First-principles data

CaSnGe3O9 (C2, monoclinic) / HSE06 / E_form -1.99 eV atom⁻¹
ordered LaNiGe0.5Si0.5 (P4mm, tetragonal), As atom occupying a Si lattice site (AsSi), 1/4 substitution / HSE06 / density of states N(E) averaged over approximately E_F ± 0.4 eV 0.457 states/eV per atom
LaLuCu2O6 (R32, rhombohedral) / r2SCAN / 589 nm reflectivity 40.49 % / index of refraction at 589 nm 1.373 / imaginary refractive index (589 nm) 1.897 / index of refraction at 193 nm 2.220 / imaginary refractive index (193 nm) 0.642
L21 MnCu2Al, (110)-oriented surface, 8.3 Å slab / LDA (remark: doubtful: it includes the strain energy of another functional's geometry) / surface energy 1.93 J m⁻²
tungsten hemiboride (I4/mcm, tetragonal), Fe atom occupying a W lattice site (FeW), 25% Fe doping / HISS / density of states N(E) averaged over approximately E_F ± 0.4 eV 0.329 states/eV per atom / spin polarisation of the electronic states near the Fermi level -4.82 % / cell spin magnetic moment 2.777 μ_B / largest single-site spin moment (m_max) 3.170 μ_B
IrRh2Pt (R-3m), (11-20) surface, 5.4 Å film / r2SCAN / avg. NN distance r_NN 2.564 Å / height difference between the highest and lowest nuclei in the film 3.941 Å / minimum interatomic distance 2.519 Å
ordered MgGa0.5Al1.5O4 (R3m, rhombohedral), neutral O vacancy (VO) (next to 3 Al and 1 Mg), 56-atom supercell / r2SCAN / avg. 1NN radial relaxation around the defect (+ outward, − inward) -0.034 Å / largest atomic shift in the host crystal 0.134 Å
Zn2Mo3O8 (P6_3mc, hexagonal), Mn atom occupying a Zn lattice site (MnZn) (6-fold site), 1/4 substitution / PBEsol (remark: doubtful: this method may have relaxed the cell to another structure than the given one) / density of states N(E) averaged over approximately E_F ± 0.4 eV 0.175 states/eV per atom / spin polarisation of the electronic states near the Fermi level 37.23 %
Ta2WO6 (P4_2/mnm, tetragonal) / r2SCAN / E_form -2.55 eV atom⁻¹
ordered In0.25Al0.75Sb (Cm, monoclinic), (010)-oriented surface, 4.4 Å slab / HSE06 / calculated band gap E_g 1.96 eV
ordered Si0.5Ge0.25Sn0.25 (Fmm2, orthorhombic), (100)-oriented surface, 12.1 Å slab, dangling bonds saturated with H / HSE06 / electron affinity (EA) 3.64 eV
Mg3Sc2SiO8 (Cm, monoclinic), neutral Mg vacancy (VMg) (site 2 of 3), 28-atom cell, chemical potentials of the pure elements / PBEsol / E_form 8.64 eV
BaPdZn2 (R3m) / AM05 / density of states N(E) averaged over approximately E_F ± 0.4 eV 0.544 states/eV per atom
MoRu6Co3 (P3m1) / PBEsol+DMFT / max. long-lived d moment (PM state) 0.706 μ_B / largest instantaneous d-shell magnetic moment 1.757 μ_B
Po (R-3m), neutral C interstitial, 32-atom cell / optB88-vdW / density of states N(E) averaged over approximately E_F ± 0.4 eV 0.601 states/eV per atom
Cs2K2ZnSb2 (R-3m, rhombohedral) / r2SCAN / calculated widest band gap in the vicinity of the Fermi level 1.364 eV / calculated occupied-unoccupied gap 1.364 eV